Crystal & Space group & Method & Remark & Result \\
\hline
UPt₂Al₃ & P6/mmm, #191 & DFT (LDA) & not the ground state & density of states within about 0.2 eV of the Fermi energy 1.360 states/eV per atom; spin polarisation of the electronic states near the Fermi level 59.06 %; largest local magnetic moment (spin contribution) 1.526 Bohr magnetons \\
BaLa2SnO6 & P4/mmm & r2SCAN+rVV10 & - & density of states within about 0.2 eV of the Fermi energy 0.605 states/eV per atom \\